DFT results

| Formula | Case | Functional | Mean BEC of B [e] | Mean BEC of Hf [e] | Mean BEC of O [e] |
|---|---|---|---|---|---|
| monoclinic (P21/c) HfO2 with B on 12.5% of the cation sites and compensating vacancies on 3.12% of the O sites | stress-free, one quasi-random Hf28B4O62 cell | r²SCAN+rVV10 | 2.57 | 5.04 | -2.44 |